Simulation summary

Compound	Symmetry	Functional	Result
hexagonal Hf₆CuIn₂	P6̄2m	DFT-r2SCAN	V_zz at the Cu nucleus 5.06 ×10²¹ V/m²; EFG asymmetry parameter η at the Cu site 0.00; Cu NQCC (absolute value) 26.9 MHz; maximum copper nuclear quadrupole resonance (NQR) frequency 13.4 MHz; V_zz at the In nucleus 17.2 ×10²¹ V/m²; EFG asymmetry parameter η at the In site 0.00
tetragonal K₂PbP₄O₁₂	I4̄	DFT-r2SCAN	V_zz at the K nucleus -2.17 ×10²¹ V/m²; EFG asymmetry parameter η at the K site 0.12; K NQCC (absolute value) 3.16 MHz; maximum potassium nuclear quadrupole resonance (NQR) frequency 1.59 MHz; V_zz at the Pb nucleus 0.60 ×10²¹ V/m²; EFG asymmetry parameter η at the Pb site 0.00